Calculations on indium phosphide (No. 216) (fully relaxed (001)[110] shear deformation) with DFT (r2SCAN) yield a distance between the In-P neighbours that the load stretches most (at 17.5% shear strain) of 2.650 Å, a distance between the In-P neighbours that the load stretches most (at 21% shear strain) of 2.676 Å, a distance between the In-P neighbours that the load stretches most (at 24.5% shear strain) of 2.706 Å, a distance between the In-P neighbours that the load stretches most (at 28% shear strain) of 2.740 Å, a distance between the In-P neighbours that the load stretches most (at 31.5% shear strain) of 2.787 Å and a distance between the In-P neighbours that the load stretches most (at 35% shear strain) of 2.833 Å.